First-principles data

With r²SCAN+rVV10, we obtain for the reaction Ru(EtCp)2 → C14H17Ru* + H* (by C-H scission; Ru(EtCp)2 = bis(ethylcyclopentadienyl)ruthenium) at a full inhibitor layer of isopropanol (bound by iPrOH → C3H7O* + ½ H2; 3.4 per nm²) on clean Cu(111) surface (in-plane cell area 1.48 nm²) (remark: the inhibitors move aside, over an unknown barrier) a transition-state Bader charge of the reacting Cu atom of 0.19 e, a transition-state Bader charge of the reacting C atom of -0.28 e and a transition-state Bader charge of the reacting H atom of -0.08 e.